Computed values

At the GW (G₀W₀@PBE) level, orthorhombic AuRbSe in Cmcm shows a calculated direct band gap of 3.159 eV.

At the PET-OMAD-S (machine-learned potential) level, WTeSe6 in R-3 (remark: without LO-TO splitting) shows a top zone-centre optical mode of 234 cm⁻¹.

According to LDA, trigonal WSeTe in P$\bar{3}$m1 (biaxially strained by +2% in the (0001) plane) has a strain energy of 11.43 meV/atom and an average of the two in-plane principal stresses (tension taken as positive) of 4.076 GPa.

According to PET-OMat-S (machine-learned potential), tetragonal Cu$_3$Ni in I4/mmm has a mean atomic volume of 11.5 Å^3/atom.